We ran r²SCAN on a Ga atom (bonded to 4 O; 3.68 Å from the defect) at an O vacancy (charge +2; the missing O was bonded to 2 Ga and 1 Zn; nearest metals Ga at 1.9 Å, Ga at 2.1 Å, Zn at 2.5 Å, Ga at 3.4 Å and Ga at 3.5 Å) in amorphous Ga-Zn oxide (Ga:Zn = 2:1) (remark: such values missed their lab check; a learned potential made the glass) and found that its NQCC C_Q for Ga-71 is 21.9 MHz and its electric-field-gradient (EFG) asymmetry η is 0.63. When a Ga atom (bonded to 4 O; to 5 O without the defect; 3.68 Å from the defect) at an O vacancy (charge +2; the missing O was bonded to 1 In and 2 Ga; nearest metals Ga at 2.1 Å, Ga at 2.3 Å, In at 2.4 Å, Ga at 3.1 Å and Ga at 3.2 Å) in a-InGaO (In:Ga = 1:5) is calculated with LAK on r2SCAN geometries (remark: such values missed their lab check; a learned potential made the glass; includes a lasting rearrangement of the glass), the NQCC C_Q for Ga-71 is 19.5 MHz. When a Ga atom (with a share of the trapped electrons; neighbours O at 1.83 and 1.95 Å; H at 2.14 Å; nearest metal In at 2.68 Å; 2.06 Å from the defect) at an O vacancy holding one H (charge -1; as H on metal; the missing O was bonded to 3 Ga; nearest metals Ga at 1.5 Å, Ga at 2.1 Å, Ga at 2.4 Å, Ga at 3.7 Å and Ga at 3.8 Å) in a-InGaZnO (In:Ga:Zn = 1:4:1) is calculated with HSE06 on r2SCAN geometries (remark: such values missed their lab check; a learned potential made the glass; metals trap two of the electrons, and in HSE06 such forms are almost never as stable as charge +1; the sign means little, as η is near 1), the NQCC C_Q for Ga-71 is -44.8 MHz and the electric-field-gradient (EFG) asymmetry η is 0.91. When a Ga atom (bonded to 4 O; 2.48 Å from the defect) at interstitial H (charge -1; as a hydroxyl; nearest metals Ga at 2.4 Å, Ga at 2.5 Å, Ga at 2.5 Å, Ga at 2.6 Å and Zn at 2.6 Å) in a-GaZnO (Ga:Zn = 5:1) is calculated with r²SCAN (remark: such values missed their lab check; a learned potential made the glass; metals trap two of the electrons; includes a lasting rearrangement of the glass; the sign means little, as η is near 1), the NQCC C_Q for Ga-71 is 13.0 MHz and the electric-field-gradient (EFG) asymmetry η is 0.93. We ran LAK on r2SCAN geometries on a Ga atom (bonded to 5 O; to 6 O without the defect; 3.03 Å from the defect) at interstitial H (charge -1; as a hydroxyl; nearest metals Ga at 2.4 Å, Ga at 2.5 Å, Ga at 2.6 Å, Ga at 2.6 Å and Ga at 2.9 Å) in Ga2O3 with an amorphous structure (remark: such values missed their lab check; a learned potential made the glass; metals trap two of the electrons; includes a lasting rearrangement of the glass) and found that its NQCC C_Q for Ga-71 is 21.3 MHz. We ran r²SCAN on a Ga atom (bonded to 4 O at 1.84 to 1.87 Å) (the lower in coupling of 2 such) in a-InGaZnO (In:Ga:Zn = 1:2:1) (defect-free, quenched sample 7) (remark: such values missed their lab check; a learned potential made the glass; the sign means little, as η is near 1) and found that its NQCC C_Q for Ga-71 is 9.9 MHz and its electric-field-gradient (EFG) asymmetry η is 0.92. When a Ga atom (bonded to 5 O at 1.84 to 2.27 Å) in a-InGaZnO (In:Ga:Zn = 2:3:1) (defect-free, quenched sample 8) is calculated with r²SCAN (remark: such values missed their lab check; a learned potential made the glass), the NQCC C_Q for Ga-71 is 17.5 MHz and the electric-field-gradient (EFG) asymmetry η is 0.29. We ran r²SCAN on a Ga atom (bonded to 4 O; 3.38 Å from the defect) at an O vacancy (charge 0; the missing O was bonded to 3 Ga; nearest metals Ga at 1.5 Å, Ga at 1.5 Å, Ga at 2.4 Å, Ga at 3.0 Å and Ga at 3.0 Å) in a-InGaO (In:Ga = 1:2) (remark: such values missed their lab check; a learned potential made the glass) and found that its NQCC C_Q for Ga-71 is -24.6 MHz and its electric-field-gradient (EFG) asymmetry η is 0.26.